- ordered TiGe₀.₅Si₁.₅ (C2): PBEsol volume 14.3 Å³/atom
- CoNiGeSi (Pmm2): PBEsol energy of formation -0.37 eV/atom
- ordered PbSn₂S₁.₅Se₁.₅ (Pm), neutral vacancy on the Se sublattice (site 3 of 3), relative to the pure elements, supercell of 24 atoms: AM05 (remark: doubtful: it includes the strain energy of another functional's geometry) defect formation energy 2.23 eV
- Zn4S2SeTe (Cm): LDA (remark: doubtful: it includes the strain energy of another functional's geometry) energy of formation -0.69 eV/atom
- AgAl (I4₁/amd), (001) surface plane, 6.3 Å slab: PBE mean distance to the nearest neighbour 2.857 Å, distance between the film's outermost nuclei 4.122 Å, shortest distance between two atoms 2.857 Å
- AuCrS₂ (R3̄m), neutral C interstitial defect, relative to the pure elements, supercell of 32 atoms: r2SCAN (remark: doubtful: it includes the strain energy of another functional's geometry) defect formation energy 4.63 eV
- NaNO2 (Imm2), neutral Na vacancy, 32-atom cell: r2SCAN mean outward shift of the defect site's first shell of neighbours 0.124 Å, largest shift of a host atom 0.355 Å
- CdI2-type iron diiodide: rev-vdW-DF2 lattice constant a 3.959 Å, lattice constant c 6.626 Å; vs observed: a = 4.04, c = 6.75 Å (CdI2 type)
- As₅Ga₄In₂Sb (P3m1), neutral vacancy on the In sublattice (next to 4 As), relative to the pure elements, supercell of 36 atoms: PBE+D3(BJ) (remark: doubtful: it includes the strain energy of another functional's geometry) defect formation energy 2.10 eV
- chalcopyrite CuInSe2 (I-42d), (110) surface, 4.1 Å film: revPBE+D3 (remark: doubtful: it includes the strain energy of another functional's geometry) surface energy 0.59 J/m2
- AsBInP (Pmn2₁), (100) surface plane, 7.4 Å slab: PBEsol mean distance to the nearest neighbour 2.107 Å, distance between the film's outermost nuclei 6.304 Å, shortest distance between two atoms 1.887 Å
- NiWO4 (P2/c), (001) surface, 7.3 Å film: PBE+U largest spin moment on one atom 1.754 μB